When the reaction Se-Se + H2 → Se-H + H-Se of one molecule with one Se-Se bond in amorphous As2Se3 (at one 2.36 Å bond picked as typical, with the attacked Se bonded to 1 Se and 1 As, and the leaving Se to 1 Se and 1 As at an angle of 97° to the bond) is calculated with r2SCAN on r2SCAN+rVV10 geometries (remark: barely checked against measurements; a learned potential made the glass; other bonds change too; probably about 0.2 eV too low, to judge by coupled cluster on molecules), the transition state energy ETS (referenced to the free gas and pristine glass) is 1.59 eV and the energy barrier relative to the most stable pre-reaction complex at the bond is 0.97 eV.

We ran RPBE//rev-vdW-DF2 on CH3CHCH2N(CH3)CH3 adsorbed on the Al/Cu-terminated (101) surface of θ-CuAl2 (remark: the same calculation in rev-vdW-DF2 missed its lab check) and found that its E_form (ref. CH4(g), NH3(g), H2(g)) is 5.48 eV.

When an O atom (bonded to 3 Ga; 3.56 Å from the defect) at interstitial H (charge +1; as a hydroxyl; nearest metals Ga at 2.5 Å, Ga at 2.7 Å, Ga at 2.7 Å, In at 2.7 Å and Ga at 3.3 Å) in non-crystalline In-Ga oxide of metal composition In:Ga = 1:2 is calculated with r²SCAN (remark: not checked against measurements; a learned potential made the glass; without the cell's charged background, about 0.2 eV higher per unit of positive charge; with the core hole its sign may differ), the initial-state ΔBE(O 1s) vs. the O mean in the defect-free film is 0.25 eV and the O 1s binding energy shift without final-state effects, relative to the same atom in the absence of the defect is 0.02 eV.

We ran rev-vdW-DF2 on W(CH3)6* → W(CH2)(CH3)5* + H* on the Si-terminated tetragonal WSi2(112) surface with 4.8 CH3/nm² preadsorbed (surface cell area 1.24 nm²) (remark: a lower path, on which other bonds change too, may exist) and found that its TS C···H distance (bond cleavage) is 2.23 Å, its magnitude of the TS imaginary frequency with the slab atoms held fixed is 408 cm^-1, its transition-state net Bader charge of the adsorbate is -0.71 e and its ZPE(TS) − ZPE(reactant state) is -0.19 eV.